DFT results

Crystal & Case & Functional & Remark & Result \\
\hline
the aqueous cleavage of the Si-N bond of Si(OH)3-NHSiH3 (a cluster model of silicon nitride) by OH⁻ & 3 further explicit waters, etchant at 1 mol/L, associative path & ωB97M-V/C-PCM//B3LYP-D4 & this method missed its lab check & free energy of the pre-reaction complex with respect to the isolated reactants at 25 °C -13.4 kJ/mol; free energy of the Si–O bond-forming transition state TS1 relative to the isolated reactants at 25 °C 33.9 kJ/mol; relative Gibbs energy of intermediate 1 (adduct, 25 °C, separated reactants = 0) 4.6 kJ/mol; free energy of the hydrogen-transfer transition state TS2 with respect to the isolated reactants at 25 °C 45.4 kJ/mol; Gibbs free energy of the second intermediate (adduct) relative to the separated reactants at 25 °C 32.8 kJ/mol; Gibbs free energy change from the isolated reactants to transition state 3 (silicon–nitrogen bond scission) at 25 °C 29.8 kJ/mol \\
Si-N cleavage reaction in the SiN_x wet etch by aqueous H3PO4 (model cluster Si(NH2)2(OH)-N(SiH3)2) & 3 additional explicit water molecules, 1 M etchant, associative mechanism & LC-ωPBE-D3(BJ)/SMD//B3LYP-D4 & this method missed its lab check & free energy of the pre-reaction complex with respect to the isolated reactants at 25 °C -6.1 kJ/mol; free energy of the Si–O bond-forming transition state TS1 relative to the isolated reactants at 25 °C -1.2 kJ/mol; relative Gibbs energy of intermediate 1 (adduct, 25 °C, separated reactants = 0) -29.7 kJ/mol; free energy of the hydrogen-transfer transition state TS2 with respect to the isolated reactants at 25 °C -3.1 kJ/mol; Gibbs free energy of the second intermediate (adduct) relative to the separated reactants at 25 °C -21.1 kJ/mol; Gibbs free energy change from the isolated reactants to transition state 3 (silicon–nitrogen bond scission) at 25 °C -11.9 kJ/mol \\
aqueous oxidation of the Si-C bond of Si(OH)3-CH3 (a cluster model of a low-k organosilicate) by HO2⁻ & multistep oxidation in 1 M etchant with 3 extra explicit solvent waters & LC-ωPBE-D3(BJ)/SMD//B3LYP-D4 & this method missed its lab check & free energy of the pre-reaction complex with respect to the isolated reactants at 25 °C -7.9 kJ/mol; free energy of the Si–O bond-forming transition state TS1 relative to the isolated reactants at 25 °C 40.1 kJ/mol; G(adduct intermediate) − G(separated reactants) at 25 °C 34.8 kJ/mol; Gibbs energy of the second transition state relative to the separated reactants (C-O forms, Si-C breaks, O-O breaks and H transfer, 25 °C) 148.6 kJ/mol; ΔG_PC relative to isolated reactants (T = 25 °C) -327.7 kJ/mol \\
breaking of the Ga-P bond in a cluster model of GaP, Ga(OH)2(H2O)-PH2, on reaction with HBr in the aqueous phase & 3 extra explicit H2O, [preassociated etchant] = 1 M, via initial coordination of the entering group to the metal & DLPNO-CCSD(T)/CBS//B3LYP-D4 plus ωB97M-V/SMD solvation & this method missed its lab check; includes the metal's uptake of water; the metal may hold too few waters & free energy of the pre-reaction complex with respect to the isolated reactants at 25 °C -26.6 kJ/mol; free energy of the Ga–Br bond-forming transition state TS1 relative to the isolated reactants at 25 °C -7.8 kJ/mol; G_rel of the 1st intermediate (intact bond, new metal-bound group other than H2O, T = 25 °C, referenced to separated reactants) -49.1 kJ/mol; G(TS2, 3 H transfers) − G(separated reactants) at 25 °C 25.1 kJ/mol; relative Gibbs energy ΔG of INT2 (bond uncleaved, incoming non-water group bound to the metal, 25 °C, separated reactants as zero) -21.0 kJ/mol; ΔG_PC relative to isolated reactants (T = 25 °C) -44.4 kJ/mol \\
Ge–H bond cleavage in the germanium cluster model Ge(GeH3)(OH)2-H by OH⁻ in aqueous solution & 3 additional explicit water molecules, 1 M etchant, associative mechanism & PBE0-D3(BJ)/SMD//B3LYP-D4 & this method missed its lab check & free energy of the pre-reaction complex with respect to the isolated reactants at 25 °C 11.8 kJ/mol; free energy of the Ge–O bond-forming transition state TS1 relative to the isolated reactants at 25 °C 39.6 kJ/mol; relative Gibbs energy of intermediate 1 (adduct, 25 °C, separated reactants = 0) 27.3 kJ/mol; relative free energy of TS2 at 25 °C (Ge-H cleavage, separated reactants taken as zero) 94.0 kJ/mol; ΔG(IM2) relative to isolated reactants (bond cleaved, new group on central atom, T = 25 °C) 78.4 kJ/mol; ΔG(TS3, 2 H transfers) vs. separated reactants at 25 °C 87.8 kJ/mol \\
breaking of the silicon-silicon bond in SiH2(OH)-SiH2F (a molecular model of silicon) by liquid water & +3 explicit H2O, pure H2O, associative & ωB97M-V/C-PCM//B3LYP-D4 & this method missed its lab check & free energy of the pre-reaction complex with respect to the isolated reactants at 25 °C 11.8 kJ/mol; G(TS1) − ΣG(isolated reactants) at 25 °C (Si–O bond formation and 2 H transfers) 84.1 kJ/mol; G(adduct intermediate) − G(separated reactants) at 25 °C 76.2 kJ/mol; relative Gibbs energy of TS2 at 25 °C (Si-Si bond cleavage and 2 H transfers, separated reactants = 0) 108.4 kJ/mol; ΔG_PC relative to isolated reactants (T = 25 °C) -107.9 kJ/mol \\
the aqueous cleavage of the Si-C bond of SiF3-CH3 (a cluster model of a low-k organosilicate) by HF & 1 further explicit water, etchant at 1 mol/L, associative path & LC-ωPBE-D3(BJ)/SMD//B3LYP-D4 & this method missed its lab check & free energy of the pre-reaction complex with respect to the isolated reactants at 25 °C 29.1 kJ/mol; G(adduct intermediate) − G(separated reactants) at 25 °C 52.5 kJ/mol; Gibbs energy of the second transition state relative to the separated reactants (Si-O forms, Si-C breaks and H transfer, 25 °C) 145.8 kJ/mol; ΔG_PC relative to isolated reactants (T = 25 °C) -48.9 kJ/mol \\
H3PO4 attack on Si(OH)3-CH2SiH3 (a cluster representing SiC or SiCO) in water leading to Si–C cleavage & dissociative route in 1 M etchant with 3 extra explicit solvent waters & r²SCAN-D4/SMD//B3LYP-D4 & this method missed its lab check & free energy of the pre-reaction complex with respect to the isolated reactants at 25 °C 16.5 kJ/mol; relative Gibbs free energy of Int1 (bond unbroken, 25 °C, separated reactants = 0) 127.8 kJ/mol; G(INT2) − G(separated reactants) at 25 °C (bond cleaved, no new bond in its place) 103.5 kJ/mol; Gibbs energy of the third intermediate relative to the separated reactants (with the bond broken and nothing in its place, 25 °C) 103.6 kJ/mol; ΔG‡ of TS4 measured from the separated reactants (Si–O bond-forming step, 25 °C) 116.4 kJ/mol; ΔG_PC relative to isolated reactants (T = 25 °C) -68.7 kJ/mol \\
aqueous-phase scission of the Si-O linkage by HF2⁻ in the Si(CH3)(OH)2-OSi(OH)3 cluster representing an organosilicate low-κ dielectric & 3 additional explicit water molecules, 1 M etchant, associative mechanism & ωB97M-V/C-PCM//B3LYP-D4 & this method missed its lab check & free energy of the pre-reaction complex with respect to the isolated reactants at 25 °C 6.7 kJ/mol; ΔG at 25 °C from the separated reactants to the first transition state (Si–F bond formation with hydrogen transfer) 47.9 kJ/mol; relative Gibbs energy of intermediate 1 (adduct, 25 °C, separated reactants = 0) 47.3 kJ/mol; Gibbs free energy of the second intermediate (adduct) relative to the separated reactants at 25 °C 39.3 kJ/mol; Gibbs free energy change from the isolated reactants to transition state 3 (silicon–oxygen bond scission) at 25 °C 43.0 kJ/mol; ΔG_PC relative to isolated reactants (T = 25 °C) 4.9 kJ/mol \\
HF pathway for Si–O cleavage of the SiO_xN_y model cluster Si(OSiH3)2(NH2)-OSiH3 in water & 3 additional explicit water molecules, 1 M etchant, associative mechanism & PBE0-D3(BJ)/SMD//B3LYP-D4 & this method missed its lab check & free energy of the pre-reaction complex with respect to the isolated reactants at 25 °C 17.1 kJ/mol; free energy of the Si–F bond-forming transition state TS1 relative to the isolated reactants at 25 °C 34.1 kJ/mol; relative Gibbs energy of intermediate 1 (adduct, 25 °C, separated reactants = 0) -20.4 kJ/mol; relative free energy of TS2 at 25 °C (Si-O bond formation, separated reactants taken as zero) 5.5 kJ/mol; Gibbs free energy of the second intermediate (adduct) relative to the separated reactants at 25 °C -5.7 kJ/mol; ΔG(TS3, 3 H transfers) vs. separated reactants at 25 °C 21.3 kJ/mol \\
HF-induced Zr–N bond rupture in the oxidized zirconium nitride surface model ZrF3-NHZr(OH)3 under aqueous conditions & 3 additional explicit H₂O, etchant at 1 mol L⁻¹, path starting with binding of the new group at the metal center & ωB97M-V/C-PCM//B3LYP-D4 & this method missed its lab check; includes the metal's uptake of water; the metal may hold too few waters; forms with a further bridge, which can be much lower, were left out & free energy of the pre-reaction complex with respect to the isolated reactants at 25 °C -175.2 kJ/mol; free energy of the Zr–F bond-forming transition state TS1 relative to the isolated reactants at 25 °C -153.9 kJ/mol; Gibbs free energy of the intermediate (bond intact, new non-water ligand on the metal) relative to the separated reactants at 25 °C -257.4 kJ/mol; relative free energy of TS2 at 25 °C (Zr-N cleavage, separated reactants taken as zero) -188.0 kJ/mol; ΔG_PC relative to isolated reactants (T = 25 °C) -279.0 kJ/mol \\
the aqueous cleavage of the Si-N bond of Si(NHSiH3)(OSiH3)(OH)-NHSiH3 (a cluster model of silicon oxynitride) by acid hydrolysis with H3O⁺ & 3 further explicit waters, etchant at 1 mol/L, associative path & LC-ωPBE-D3(BJ)/SMD//B3LYP-D4 & this method missed its lab check & free energy of the pre-reaction complex with respect to the isolated reactants at 25 °C 24.6 kJ/mol; free energy of the Si–O bond-forming transition state TS1 relative to the isolated reactants at 25 °C 51.1 kJ/mol; relative Gibbs energy of intermediate 1 (adduct, 25 °C, separated reactants = 0) 34.2 kJ/mol; Gibbs free energy of the second intermediate (adduct) relative to the separated reactants at 25 °C 49.3 kJ/mol; relative Gibbs energy of intermediate 3 (adduct, 25 °C, separated reactants = 0) 0.6 kJ/mol; Gibbs free energy of the fourth transition state (Si-N bond cleavage) relative to the separated reactants at 25 °C 26.7 kJ/mol \\
reaction in which peroxyacetic acid oxidizes the Si–Ge bond of Si(OSiH3)2(GeH3)-GeH3, a molecular model of SiGe underneath its native oxide, in water & multistep oxidation in 1 M etchant with 3 extra explicit solvent waters & ωB97M-V/SMD//B3LYP-D4 & this method missed its lab check & free energy of the pre-reaction complex with respect to the isolated reactants at 25 °C 24.6 kJ/mol; G(adduct intermediate) − G(separated reactants) at 25 °C 61.3 kJ/mol; Gibbs energy of the second transition state relative to the separated reactants (Ge-O forms, Si-Ge breaks, O-O breaks and 2 H transfers, 25 °C) 79.4 kJ/mol; ΔG_PC relative to isolated reactants (T = 25 °C) -454.2 kJ/mol \\
oxidation of the Si-Si bond in the silicon cluster model Si(SiH3)F2-SiH3 by HOCl in aqueous solution & multistep oxidation in 1 M etchant with 3 extra explicit solvent waters & PBE0-D3(BJ)/SMD//B3LYP-D4 & this method missed its lab check & free energy of the pre-reaction complex with respect to the isolated reactants at 25 °C 27.9 kJ/mol; G(adduct intermediate) − G(separated reactants) at 25 °C 32.3 kJ/mol; Gibbs energy of the second transition state relative to the separated reactants (Si-O forms, Si-Si breaks and O-Cl breaks, 25 °C) 48.4 kJ/mol; ΔG_PC relative to isolated reactants (T = 25 °C) -443.4 kJ/mol \\
breaking of the Sc-O bond in a cluster model of Sc2O3, Sc(OH)F(H2O)-OSc(OH)2(H2O), on reaction with HCl in the aqueous phase & 3 extra explicit H2O, [preassociated etchant] = 1 M, via initial coordination of the entering group to the metal & r²SCAN-D4/SMD//B3LYP-D4 & this method missed its lab check; includes the metal's uptake of water; the metal may hold too few waters; forms with a further bridge, which can be much lower, were left out & free energy of the pre-reaction complex with respect to the isolated reactants at 25 °C -118.3 kJ/mol; G_rel of the 1st intermediate (intact bond, new metal-bound group other than H2O, T = 25 °C, referenced to separated reactants) -106.6 kJ/mol; G(TS2, 2 H transfers) − G(separated reactants) at 25 °C -73.9 kJ/mol; relative Gibbs energy ΔG of INT2 (bond uncleaved, incoming non-water group bound to the metal, 25 °C, separated reactants as zero) -73.9 kJ/mol; Gibbs free energy change from the isolated reactants to transition state 3 (scandium–oxygen bond scission) at 25 °C -67.8 kJ/mol; ΔG_PC relative to isolated reactants (T = 25 °C) -98.2 kJ/mol \\
the aqueous cleavage of the Ge-Ge bond of GeH2(GeH3)-GeH3 (a cluster model of germanium) by H3PO4 & 3 further explicit waters, etchant at 1 mol/L, direct path with no adduct & r²SCAN-D4/SMD//B3LYP-D4 & this method missed its lab check & free energy of the pre-reaction complex with respect to the isolated reactants at 25 °C 30.0 kJ/mol; Gibbs energy of activation Δ‡G at 25 °C for step 1 (germanium–oxygen bond formation, germanium–germanium bond cleavage and hydrogen transfer) referenced to the separated reactants 166.1 kJ/mol; free energy at 25 °C of the bond-cleaved intermediate with a new group on the centre, relative to the isolated reactants 152.4 kJ/mol; ΔG_PC relative to isolated reactants (T = 25 °C) 33.9 kJ/mol \\
aqueous SiF3-CH(SiH3)2 + F⁻ reaction (Si-C cleavage, SiC or SiCO cluster model) & 3 additional explicit water molecules, 1 M etchant, associative mechanism & PBE0-D3(BJ)/SMD//B3LYP-D4 & this method missed its lab check & free energy of the pre-reaction complex with respect to the isolated reactants at 25 °C 36.0 kJ/mol; Gibbs energy of the first transition state relative to the separated reactants (Si-F forms and Si-O forms, 25 °C) 90.5 kJ/mol; G(adduct intermediate) − G(separated reactants) at 25 °C 13.2 kJ/mol; G(TS2) − ΣG(isolated reactants) for Si–C bond breaking with H transfer at 25 °C 102.5 kJ/mol; ΔG_PC relative to isolated reactants (T = 25 °C) -84.8 kJ/mol \\
the aqueous cleavage of the Si-N bond of Si(SiH3)(NH2)2-NHSiH3 (a cluster model of silicon-rich nitride) by F⁻ & 3 further explicit waters, etchant at 1 mol/L, associative path & DLPNO-CCSD(T)/CBS//B3LYP-D4 plus ωB97M-V/SMD solvation & this method missed its lab check & free energy of the pre-reaction complex with respect to the isolated reactants at 25 °C 28.1 kJ/mol; free energy of the Si–F bond-forming transition state TS1 relative to the isolated reactants at 25 °C 67.4 kJ/mol; relative Gibbs energy of intermediate 1 (adduct, 25 °C, separated reactants = 0) 39.0 kJ/mol; Gibbs free energy of the second intermediate (adduct) relative to the separated reactants at 25 °C 73.3 kJ/mol; ΔG_PC relative to isolated reactants (T = 25 °C) 18.7 kJ/mol \\
Ge-Ge bond-breaking attack of HF2⁻(aq) on the GeH2(OH)-GeH3 cluster model of germanium & 3 additional explicit water molecules, 1 M etchant, direct pathway without adduct formation & LC-ωPBE-D3(BJ)/SMD//B3LYP-D4 & this method missed its lab check & free energy of the pre-reaction complex with respect to the isolated reactants at 25 °C 25.0 kJ/mol; free energy at 25 °C of the bond-cleaved intermediate with a new group on the centre, relative to the isolated reactants 136.7 kJ/mol; free energy of the hydrogen-transfer transition state TS2 with respect to the isolated reactants at 25 °C 135.8 kJ/mol; ΔG_PC relative to isolated reactants (T = 25 °C) 9.8 kJ/mol \\
splitting of [B(OH)3-OH]⁻ at its B-O bond by HF with water as the solvent & dissociative route in 1 M etchant with 3 extra explicit solvent waters & PBE0-D3(BJ)/SMD//B3LYP-D4 & this method missed its lab check & free energy of the pre-reaction complex with respect to the isolated reactants at 25 °C -0.4 kJ/mol; Gibbs energy of the first transition state relative to the separated reactants (B-O breaks, 25 °C) 6.5 kJ/mol; ΔG(intermediate) vs. separated reactants (bond broken, site left vacant, 25 °C) -33.6 kJ/mol; relative free energy of TS2 at 25 °C (B-F bond formation, separated reactants taken as zero) 1.2 kJ/mol; ΔG_PC relative to isolated reactants (T = 25 °C) -25.7 kJ/mol \\
scission of the B–O bond in the borosilicate glass model cluster B(OH)2-OSi(OH)3 by aqueous H2PO4⁻ & 3 additional explicit water molecules, 1 M etchant, associative mechanism & ωB97M-V/C-PCM//B3LYP-D4 & this method missed its lab check & free energy of the pre-reaction complex with respect to the isolated reactants at 25 °C -11.7 kJ/mol; free energy of the B–O bond-forming transition state TS1 relative to the isolated reactants at 25 °C 12.9 kJ/mol; relative Gibbs energy of intermediate 1 (adduct, 25 °C, separated reactants = 0) 4.2 kJ/mol; Gibbs free energy of the second intermediate (adduct) relative to the separated reactants at 25 °C 29.1 kJ/mol; ΔG_PC relative to isolated reactants (T = 25 °C) 0.9 kJ/mol \\
breaking of the Ge-O bond in a cluster model of SiGe oxide, Ge(OH)3-OSi(OH)3, on reaction with HCl in the aqueous phase & 3 additional explicit water molecules, 1 M preassociated etchant, associative pathway & ωB97M-V/SMD//B3LYP-D4 & this method missed its lab check & free energy of the pre-reaction complex with respect to the isolated reactants at 25 °C 3.5 kJ/mol; free energy of the Ge–Cl bond-forming transition state TS1 relative to the isolated reactants at 25 °C 12.4 kJ/mol; relative Gibbs energy of intermediate 1 (adduct, 25 °C, separated reactants = 0) 10.0 kJ/mol; free energy of the hydrogen-transfer transition state TS2 with respect to the isolated reactants at 25 °C 17.9 kJ/mol; Gibbs free energy of the second intermediate (adduct) relative to the separated reactants at 25 °C 16.7 kJ/mol; Gibbs free energy change from the isolated reactants to transition state 3 (germanium–oxygen bond scission) at 25 °C 23.4 kJ/mol \\
HCl-induced Ta–N bond rupture in the oxidized tantalum nitride surface model TaO(OH)2-NHTaO(OH)2 under aqueous conditions & 3 further explicit waters, etchant at 1 mol/L, its parts already together & PBE0-D3(BJ)/SMD//B3LYP-D4 & this method missed its lab check; includes the metal's uptake of water; the metal may hold too few waters; forms with a further bridge, which can be much lower, were left out & free energy of the pre-reaction complex with respect to the isolated reactants at 25 °C -101.7 kJ/mol; ΔG_PC relative to isolated reactants (T = 25 °C) -163.4 kJ/mol \\
the aqueous cleavage of the Ga-As bond of GaCl2(H2O)-AsH2 (a cluster model of GaAs) by H3PO4 & 3 further explicit waters, etchant at 1 mol/L, a path on which the metal first binds the new group & ωB97M-V/SMD//B3LYP-D4 & this method missed its lab check; includes the metal's uptake of water; the metal may hold too few waters & free energy of the pre-reaction complex with respect to the isolated reactants at 25 °C 12.5 kJ/mol; free energy of the Ga–O bond-forming transition state TS1 relative to the isolated reactants at 25 °C 37.8 kJ/mol; G_rel of the 1st intermediate (intact bond, new metal-bound group other than H2O, T = 25 °C, referenced to separated reactants) -14.6 kJ/mol; G(TS2, 2 H transfers) − G(separated reactants) at 25 °C 43.7 kJ/mol; relative Gibbs energy ΔG of INT2 (bond uncleaved, incoming non-water group bound to the metal, 25 °C, separated reactants as zero) 7.0 kJ/mol; Gibbs free energy change from the isolated reactants to transition state 3 (gallium–arsenic bond scission) at 25 °C 7.9 kJ/mol \\